Simulation summary

When HfTlS2F (space group P21/m) is calculated with r²SCAN+SOC (remark: doubtful), the average electron effective mass is 0.81 m_0. We ran LDA on the (010) MoNaO3F surface (space group P21/m) (3.7 Å thick film) and found that its ionization energy is 8.33 eV. When Cr2InSc3O12 (space group Amm2) is calculated with GW (G₀W₀@r²SCAN), the strong-absorption onset (α = 10 μm⁻¹) is 4.291 eV, the reflectivity at 589 nm is 15.01 %, the refractive index at 589 nm is 2.265, the 589 nm extinction coefficient is 0.000, the refractive index at 193 nm is 1.975 and the 193 nm extinction coefficient is 1.247. When AlCuAgMn (space group F-43m) is calculated with AM05, the net magnetic moment μ is 0.91 Bohr magnetons per atom. When Al substituting for Pt in Bi2Pt2O7 (space group Fd-3m) (1 in 8) is calculated with r2SCAN, the substitution energy is -5.93 eV. We ran r2SCAN on Nb3VGa2C2 (space group P3m1) and found that its D(E) averaged from about 0.2 eV below to about 0.2 eV above EF is 0.469 states/eV per atom. We ran r²SCAN+SOC on the (110) Au3Ca2Sr surface (space group P4/mmm) (7.7 Å thick film) (remark: doubtful: it includes the strain energy of another functional's geometry) and found that its E_surf is 0.68 J/m^2. We ran r2SCAN on Ba_{La} in LaRb3Cl6 (space group R-3) (1 out of 4) and found that its substitution energy is 4.06 eV. When Ac2MgO4 (space group I4/mmm) is calculated with r²SCAN+D4, the hole conductivity effective mass (directional harmonic mean) is 1.442 m_0. When B_{i} (q = 0) in Pd3Co3Fe2 (space group P-4m2) (32 atoms per supercell) is calculated with r2SCAN, the max. displacement of host atoms is 0.127 Å. We ran PBEsol on the (001) surface of MnAl2Ge (space group Cmcm) (7.9 Å film) and found that its vacuum work function is 3.70 eV. When the (110) Mo2W3Nb surface (space group Imma) (8.1 Å thick film) is calculated with optB88-vdW, the D(E) averaged from about 0.2 eV below to about 0.2 eV above EF is 0.798 states/eV per atom.